BiS2 [Cmc2_1, orthorhombic]
functional: r2SCAN+rVV10
atomic volume: 24.0 Å3/atom

Li5Cd4Al2VS12 [C2, monoclinic]
functional: DFT-r2SCAN
net spin moment: 0.00 μ_B/atom